Simulation summary

1. vanadium–vacancy pair, with V substituting for W and the vacancy on the Se sublattice, in free-standing single-layer 2H-WSe₂: dielectric-dependent range-separated hybrid r2SCAN (remark: such values missed their lab check) ε(+/0) − Ev 0.14 eV, Ec − ε(+/0) 2.44 eV, ε(+1/0) − E_vac -5.63 eV, ε(0/−) − Ev 0.88 eV, Ec − ε(0/−) 1.70 eV, ε(0/-1) − E_vac -4.89 eV
2. amorphous mixed oxide of indium, gallium and zinc in the atomic proportions 3:2:1, O atom (bonded to 2 In, 1 Ga and 1 Zn; 2.81 Å from the defect) at an O vacancy holding two H (charge 0; as two H on metals; the missing O was bonded to 2 In and 1 Zn; nearest metals In at 2.0 Å, Zn at 2.3 Å, In at 2.4 Å, Ga at 2.8 Å and Ga at 3.4 Å): DFT (r2SCAN) (remark: not checked against measurements; a learned potential made the glass; with the core hole its sign may differ) ΔEB(O 1s, initial state) with respect to the pristine-film O average 0.94 eV, initial-state contribution to the O 1s binding energy shift, referenced to the same atom with no defect present -0.04 eV
3. Mo(110) (clean surface), Mo(CO)6 adsorbed on a full inhibitor layer of benzotriazole (bound by benzotriazole → C6H5N3*; 2.0 per nm²), 1.54 nm² cell: r2SCAN+rVV10 (remark: not checked against measurements) E_ads of the molecule (negative = bound) -0.63 eV
4. cubic Ir (Fm3̄m, No. 225), in tension along [110], other stresses relaxed: DFT (r2SCAN) (remark: not checked against measurements; approximate; only a few wavevectors were tested) soft-phonon-limited theoretical strength (true stress) 28.7 GPa, engineering strain at which the crystal first becomes unstable in tension 7.5 %
5. a-InGaZnO₄ at a low density of 4.75 g/cm³, O atom (neighbours Ga at 1.77 Å (which has 4 O), Zn at 2.03 Å (4 O), In at 2.14 Å (5 O)), defect-free, quenched sample 3, 1 eV broadening, energy scale calibrated to ZnO's measured peak: r2SCAN with half a core hole (remark: such values missed their lab check; a learned potential made the glass) photon energy at which the O K-edge absorption cross section first reaches 0.25 Mb 531.72 eV, spectral centroid Ec of the oxygen K-edge absorption in the range 528 to 548 eV 538.78 eV, 1st peak energy in O K-XANES (of 2 peaks) 536.4 eV, O K-edge XAS peak position (peak 2 of 2) 543.0 eV
6. hexagonal GaN (P6₃mc, No. 186), Zr on Ga's site at the extrinsic stacking fault on (0001), charge +1: DFT (r2SCAN) (remark: not checked against measurements) dopant segregation energy at the site closest to the fault plane, taken from the side of the polar fault with the lower dopant energy, negative values meaning segregation is favored 0.243 eV, dopant segregation energy at the most favorable site near the fault, taken from the side of the polar fault with the lower dopant energy, negative values meaning segregation is favored 0.046 eV
7. diamond cubic Si, point defect Tiᵢ, net spin 2 μB at charge +2 and 3 μB at charge +1: HISS (remark: this level is far from its measurements; such barriers missed their lab check, and real ones can be far lower) Marcus barrier for valence-band hole capture by the +1 charge state 0.27 eV
8. orthorhombic InNi₂Y₂ (Cmmm, No. 65), r2SCAN structure, axes c < a < b: r2SCAN+SOC + Boltzmann transport with a constant mean free path (remark: not checked against measurements) transverse orbital magnetoresistance ratio averaged over three axes for field times mean free path of 100 T nm 1.8 %, transverse orbital magnetoresistance ratio averaged over three axes for field times mean free path of 1000 T nm 49 %, longitudinal Lorentz-force magnetoresistance Δρ/ρ0 (three-axis mean, B × mean free path = 100 T nm) 0.69 %, longitudinal Lorentz-force magnetoresistance Δρ/ρ0 (three-axis mean, B × mean free path = 1000 T nm) 15 %
9. amorphous mixed oxide of indium, gallium and zinc in the atomic proportions 1:3:2, Zn atom (neighbours O at 1.94, 1.94, 1.98 and 2.07 Å; nearest metal Ga at 2.97 Å; 2.38 Å from the defect) at interstitial H (charge +1; as a hydroxyl; nearest metals Zn at 2.4 Å, Zn at 2.5 Å, In at 2.6 Å, Zn at 2.7 Å and Zn at 3.0 Å): r2SCAN ΔSCF (remark: not checked against measurements; a learned potential made the glass; without the cell's charged background, about 0.2 eV higher per unit of positive charge) Zn 2p XPS binding energy shift vs. the mean over Zn atoms in the defect-free film 0.02 eV
10. a-HfO₂ with a surface OH coverage of 6.7 per nm², reaction O-[C3H9Si]* + HfCl4 → O-HfCl3* + [C3H9Si]Cl at a full inhibitor layer of (dimethylamino)trimethylsilane (bound by SiMe3(NMe2) + H* → SiC3H9* + C2H7N; 2.5 per nm²), 1.19 nm² cell, gas at 10 Pa: transition-state theory on ωB97M-V//r2SCAN+rVV10 (remark: not checked against measurements; one patch of a glass that a learned potential made; with estimated vibrations) base-10 logarithm of the unimolecular rate constant from the adsorbed state in s⁻¹ at 250 °C 1.9
11. isolated system of one neutral nitrogen atom and one neutral mercury atom, lowest electronic state found, classical scattering by the repulsive part of the potential, by centre-of-mass energy: scalar-relativistic r2SCAN (remark: not checked against measurements) diffusion cross section at 100 eV 2.99 Å², diffusion cross section at 300 eV 1.80 Å², diffusion cross section at 1000 eV 0.926 Å², diffusion cross section at 3000 eV 0.440 Å²
12. aqueous reaction H3PO4 + Y(OH)2(OSi(OH)3)(H2O) → Y(OH)2(OP(O)(OH)2)(H2O) + Si(OH)4, undissociated molecules at 1 mol/L in pure water, no explicit solvent: PBE0-D3(BJ)/SMD//B3LYP-D4 (remark: checked against only a few measurements) reaction free energy at 25 °C -53.5 kJ/mol
13. reaction [In(H₂O)₆]³⁺ + C₃H₃NS ⇌ [In(C₃H₃NS)(H₂O)₅]³⁺ + H₂O in aqueous solution, ligand, in any protonation state: thiazole: ωB97M-V/SMD//B3LYP-D4 with no outer waters (remark: this method missed its lab check; the method's mean absolute error on like measurements is 8.1 log units) log K for binding at 25 °C 2.1, standard Gibbs free energy of reaction at 25 °C -11.9 kJ/mol
14. isolated system of one neutral potassium atom and one neutral germanium atom, lowest electronic state found, relative to the separate atoms: scalar-relativistic r2SCAN (remark: not checked against measurements) interaction potential at an internuclear distance of 0.5 Å 1155.4 eV, interaction potential at an internuclear distance of 0.6 Å 625.2 eV, interaction potential at an internuclear distance of 0.7 Å 369.7 eV, interaction potential at an internuclear distance of 0.8 Å 235.3 eV, interaction potential at an internuclear distance of 0.9 Å 156.1 eV, interaction potential at an internuclear distance of 1 Å 104.6 eV
15. Zr + Zr system (two neutral atoms in free space), lowest electronic state found, relative to the separate atoms: scalar-relativistic LDA (remark: not checked against measurements) interaction potential at an internuclear distance of 0.3 Å 9800.5 eV, interaction potential at an internuclear distance of 0.4 Å 4652.2 eV, interaction potential at an internuclear distance of 0.45 Å 3331.0 eV, interaction potential at an internuclear distance of 0.5 Å 2375.0 eV, interaction potential at an internuclear distance of 0.6 Å 1304.6 eV, interaction potential at an internuclear distance of 0.7 Å 780.6 eV
16. polar o-phase (Pca21) Hf₀.₅Zr₀.₅O₂ (100) film with 6 layers of metal ions and vacuum on both sides, polar axis c, Hf and Zr in alternate planes, 2×1 cell, bare: r2SCAN+rVV10 (remark: not checked against measurements) in-plane surface stress τ in the direction of the 10.08 Å cell vector (positive in tension) -0.86 N/m, surface stress component perpendicular to the 10.08 Å axis (positive in tension) -1.22 N/m, abs. shear surface stress (along the 10.08 Å cell axis) 2.98 N/m
17. fluorinated α-Al2O3(0001), with 15.3 bridging F per nm², band of the Al-F stretch of F bonded to two Al (mixed with the skeletal bend at Al bonded to three F and three O; motion of the slab's own bonds; 20 modes per cell), 1.4 nm² cell: rev-vdW-DF2 (remark: such values missed their lab check in r2SCAN+rVV10) intensity-weighted average harmonic wavenumber 635 cm^-1
18. (011̄2) InF₃, top In atom (originally bonded to 6 F) carrying 2 CO, 1.17 nm² cell: r2SCAN+rVV10 (remark: a state may be metastable) Bader charge of the In atom 2.15 e, total net charge on the ligands (Bader) 0.13 e, outward shift of the In atom 0.18 angstrom, length of the shortest bond between In and a surface atom 2.04 angstrom, residual coordination number of the In atom to the surface 5
19. gaseous FeO2, name: iron dioxide: ωB97M-V//ωB97X-D3(BJ) (remark: not checked against measurements; may be wrong, to judge by measurements; a ground state's spin is unsure) EA_adiab 2.80 eV
20. amorphous mixed oxide of indium, gallium and zinc in the atomic proportions 2:2:1, O atom (bonded to 2 Ga and 1 Zn at 1.82 to 1.99 Å), defect-free, quenched sample 2: DFT (r2SCAN) (remark: such values missed their lab check; a learned potential made the glass) ¹⁷O quadrupole coupling constant (C_Q) 5.22 MHz, η (EFG) 0.47
21. PF₃⁺ + Mo(CO) + 2e⁻ fragmentation channel of gas-phase Mo(CO)(PF₃) under electron impact: r2SCAN-D4//ωB97X-D3(BJ) (remark: not checked against measurements; a ground state's spin is unsure) reaction threshold energy from thermochemistry at 0 K 12.66 eV
22. wurtzite ZnO with Ca on 25% of the cation sites, (0001) film at -3% biaxial strain, one quasi-random Zn36Ca12O48 cell: DFT (r2SCAN) (remark: not checked against measurements) clamped static relative permittivity perpendicular to the c axis 8.21, static k value along c at fixed strain 9.17
23. tetragonal GeSi₃ (P4̄m2, No. 115), point defect Au_Si, an ordered alloy, on the 2g site with 2 Si + 2 Ge neighbours at a mean 2.38 Å: hybrid DFT (HSE06) (remark: this method missed its lab check on levels) zero-phonon line energy E_ZPL for capture of a hole by the defect with charge -1 0.58 eV, relaxation energy E_rel (hole capture, initial charge -1) 0.08 eV, average phonon energy ⟨ħω⟩ for hole trapping at a defect of charge -1 32 meV, Huang–Rhys factor S (lower bound, hole capture, q = -1) 2.5, classical barrier height Eb for nonradiative h⁺ capture at q = -1 0.76 eV, luminescence band maximum for radiative capture of a hole by the defect with charge -1 0.50 eV
24. amorphous mixed oxide of indium, gallium and zinc in the atomic proportions 2:1:2, Zn atom (bonded to 4 O at 1.95 to 2.09 Å), defect-free, quenched sample 3: HSE06 on r2SCAN geometries (remark: such values missed their lab check; a learned potential made the glass; the sign means little, as η is near 1) ⁶⁷Zn C_Q 18.6 MHz
25. Cu2O (Pn-3m), Ag on Cu's site: DD-RSH-CAM only stable charge state 0.00 e
26. Al(NMe2)3 adsorbed on Ru(0001), with a quarter layer of O in hcp hollows (2×2), coverage 0.99 per nm², intact: rev-vdW-DF2 (remark: not checked against measurements; counts from the monomer, though the vapour can be largely dimers) adsorbate binding energy Eb (more negative = stronger binding) -2.89 eV
27. gaseous MoCpH(CO)2⁻, doublet, anion of: dicarbonyl(cyclopentadienyl)hydridomolybdenum: ωB97X-D3(BJ) shortest Mo–C bond length (central atom to ligand) 1.925 angstrom, longest Mo–C distance from the central atom to a ligand 2.403 angstrom, central atom–ligand distance d(Mo–H) 1.749 angstrom, θ_C-Mo-C 78 degrees, minimum carbon–molybdenum–cyclopentadienyl angle 130 degrees, largest C–Mo–Cg angle (Cg = Cp ring centroid) 131 degrees
28. monoclinic ZrO₂ (P2₁/c, No. 14), point defect Sr_Zr, charge -2, atom: Zr with 7 O at 1.95 to 2.29 Å, 4.0 Å from the defect: DFT (r2SCAN) ground-state Bader charge of Zr 2.63 e, shift in the QTAIM atomic charge of Zr from its value in the defect-free crystal -0.03 e
29. amorphous mixed oxide of indium, gallium and zinc in the atomic proportions 1:3:6, Zn atom (neighbours O at 1.90, 2.00 and 2.00 Å; nearest metal Zn at 2.84 Å; 1.88 Å from the defect) at an O vacancy (charge +1; the missing O was bonded to 1 Ga and 3 Zn; nearest metals Zn at 1.7 Å, Zn at 1.9 Å, Zn at 2.2 Å, Zn at 2.9 Å and Ga at 2.9 Å): DFT (r2SCAN) (remark: a learned potential made the glass; this form is never the stable one in HSE06) Ns↑ − Ns↓ in the atom's PAW sphere 0.023 electrons, p spin population ρp inside the atom's PAW sphere 0.025 electrons, spin-up minus spin-down d occupation in the atom's PAW sphere 0.010 electrons
30. tetragonal AlTi (P4/mmm, No. 123), randomly placed Al vacancies, 11.8 per 100 lattice sites, or 24% of the Al sites: r2SCAN on PBEsol geometries (remark: the lattice partly rebuilt itself on relaxing; a cell changed shape, which a film might not allow) g(EF), electronic density of states per atom at the Fermi level 0.86 states/(eV atom)
31. (101)-oriented alpha-cristobalite SiO₂ with 4.9 surface NH₂ sites per nm², band of the scissor of NH2 bonded to Hf and Si (mixed with the scissor of NH2 bonded to Si; 2 modes per cell) at the reacting site after the step N-H* + HfCl4 → N-HfCl3* + HCl, 1.6 nm² cell: HSE06-D3(BJ) (remark: not checked against measurements; one of several forms of this termination; the product may have lower forms) infrared intensity I⊥ (per cell, field perpendicular to the surface plane) 15 km/mol
32. amorphous Si₃N₄ surface with 4.3 NH₂ nm⁻² and 4.3 NH nm⁻², reaction benzotriazole → C6H4N3* + H* (by N-H scission, opening one of the surface's Si-N bonds), 1.16 nm² cell: r2SCAN+rVV10 (remark: this method missed its lab check on barriers; its edge-sharing tetrahedra may be unusually reactive; one patch of a glass that a learned potential made; the slab has a lower form) activation energy from the adsorbed state 0.44 eV, apparent activation energy relative to the separated reactants -0.64 eV